Formula, Symmetry, Theory, Remark, ΔHf [eV/atom]
orthorhombic Mo4RhPt3, "Amm2, No. 38", r2SCAN, -, -0.3
trigonal CaTc2O8, "P-3m1, No. 164", vdW-DF2, -, -2.2
orthorhombic MgGeAsP, "I212121, No. 24", r2SCAN, -, -0.4
Co2Ni2Ga3Hg, Fmmm, PBEsol, -, -0.1
Sn3Pb5O12, P1, LDA, doubtful: it includes the strain energy of another functional's geometry, -1.4
hexagonal Ti6InSn, "P-6m2, No. 187", r2SCAN, -, -0.3
rhombohedral FrOsF6, "R-3m, No. 166", LDA, doubtful: it includes the strain energy of another functional's geometry, -2.2
tetragonal In4AlSb5, "I-4, No. 82", HSE06, -, -0.2
tetragonal LaPdZnPb2, "I-4m2, No. 119", optB88-vdW, -, -0.3
cubic TiCr2, "Fd-3m, No. 227", LDA, -, -0.1
Sn4SeTe3, Pmmm, BLYP, doubtful: it includes the strain energy of another functional's geometry, -0.2
TiWSSe3, P3m1, SCAN, doubtful: it includes the strain energy of another functional's geometry, -0.9